| compound | space group | system | theory | remark | result | experiment |
|---|---|---|---|---|---|---|
| Mo2IrNi | Pmmm | - | RPA@r²SCAN | - | formation enthalpy -0.14 eV/atom | - |
| B1 potassium fluoride | - | +1.6% biaxial strain in the (111) plane, other dimensions held | SCAN | - | E<sub>strain</sub> 1.677 meV per atom; mean in-plane stress σ<sub>∥</sub> (positive = tensile) 1.243 GPa | - |
| MgRuIn | Pmmm, orthorhombic | - | HSE06 | - | V/N 20.1 Å³/atom | - |
| Sr2AuGe | Amm2 | on the lattice of Sr2IrGe | r2SCAN | - | ⟨d<sub>NN</sub>⟩ 2.876 Å; mean distance between the gold site and the 2 closest atoms 2.571 Å | - |
| ZrTiCu | P4/mmm, tetragonal | - | EAM (force field) | doubtful: it relaxed to a cell whose proportions differ from the given one's by over 8%; without LO-TO splitting | maximum zone-center phonon frequency (no LO-TO splitting) 264 cm-1 | - |
| Ba<sub>2</sub>HgO<sub>2</sub>Br<sub>2</sub> | C2/m, monoclinic | - | PBEsol | - | theoretical VBM–CBM gap 3.43 eV | - |
| SrAu<sub>2</sub>GeSn | Imm2, orthorhombic | - | r2SCAN | - | formation enthalpy -0.52 eV/atom | - |
| KIn3Br4 | Cmmm | - | MACE-MPA-0 (machine-learned potential) | - | formation enthalpy -1.07 eV/atom | - |
| Hf<sub>3</sub>TiC<sub>2</sub>N<sub>2</sub> | P4/mmm, tetragonal | - | r2SCAN | - | formation enthalpy -1.55 eV/atom | - |
| Cr<sub>5</sub>S<sub>4</sub> | I4/m, tetragonal | on the lattice of V5S4 | PBEsol+DMFT | - | largest local d moment surviving at long times in the paramagnet 1.592 Bohr magnetons; largest unscreened (instantaneous) d-shell local moment 2.534 Bohr magnetons; m*/m<sub>band</sub> 3.034 | - |
| Cd<sub>3</sub>Hg<sub>3</sub>Se<sub>2</sub>Te<sub>4</sub> | C222, orthorhombic | - | r2SCAN | - | mass per unit volume 6.695 g/cm³; ⟨d<sub>NN</sub>⟩ 2.756 Å; a 6.441 Å; b-axis length 19.21 Å; lattice constant c 6.443 Å; avg. distance from Hg to its 4 NNs 2.793 Å | - |
| B3 beryllium sulfide | - | +2% biaxial strain in the (110) plane | HSE06 | - | mass per unit volume 2.314 g/cm³; ⟨d<sub>NN</sub>⟩ 2.111 Å; shortest S nearest-neighbour distance 2.111 Å; maximum distance from S to its first-shell neighbors 2.136 Å; (110) out-of-plane strain -0.835 % | unstrained BeS (cubic, F-43m): density 2.37 g/cm³ (theoretical density) |